Simulation summary

When the (010) surface plane of Ga$_3$AlSeTe$_5$ [#8] (4.1 Å film) is calculated with DFT-LDA, the VBM depth below vacuum is 5.57 eV.
We ran r2SCAN meta-GGA on NbW$_3$CN$_3$ [#187] and found that its DOS within ~0.4 eV of E$_F$ is 0.339 states/eV per atom.
When As$_\text{In}$ in chalcopyrite CuInSe$_2$ [#122] (10% As) is calculated with HSE06 hybrid DFT, the calculated largest energy gap near the Fermi level is 0.914 eV and the calculated energy gap between occupied and unoccupied states is 0.914 eV. When undoped CuInSe2 (I-42d) is measured, the band gap is 1.01 eV.
We ran DFT-LDA on CaGe2P2 [R-3m] and found that its DOS within ~0.4 eV of E$_F$ is 0.116 states/eV per atom.
We ran r²SCAN+D3(BJ)-ATM+SOC on the (110) surface plane of Ba$_2$SrCa [#99] (16.9 Å film) and found that its calculated E$_g$ is 0.00 eV.
When the (010) surface plane of double perovskite La$_2$ZnTiO$_6$ (11.2 Å film) is calculated with r2SCAN meta-GGA, the CBM depth below vacuum is 2.61 eV.
When neutral O$_\text{i}$ in Ir$_7$Pt [#225] (32-atom cell) is calculated with HSE06 hybrid DFT, the DOS within ~0.4 eV of E$_F$ is 0.790 states/eV per atom.
When Au substituting for Ag (next to 10 Ag and 2 Ni) in NiAg8 [I4/mmm] (1 in 24) is calculated with r2SCAN meta-GGA, the lattice parameter along the a axis is 8.611 Å, the length of lattice vector c is 4.006 Å, the mean distance between the dopant and its 12 nearest neighbours is 2.854 Å and the relative change in volume per atom is 0.058 %.
We ran r2SCAN meta-GGA on the (100) surface of NiS2 [Pnnm] (18.1 Å film) and found that its E$_{vac}$ − E$_F$ is 5.18 eV.
When Mn$_2$PtCu [#22] is calculated with SevenNet-l3i5 (machine-learned potential) (remark: not the ground state), the K$_0$ is 71 GPa.
When neutral W$_\text{Ta}$ (site 2 of 3) in Ta$_5$W$_3$ [#123] (32-atom cell) is calculated with WC, the DOS within ~0.4 eV of E$_F$ is 0.860 states/eV per atom.
When the (010) surface plane of LaPdCuSn$_2$ [#11] (11.1 Å film) is calculated with AM05, the DOS within ~0.2 eV of E$_F$ is 0.567 states/eV per atom.